Calculated properties

We ran DFT-r2SCAN on Ge2BiInSe5 (#8) and found that its electron effective mass m* is 0.93 m_e.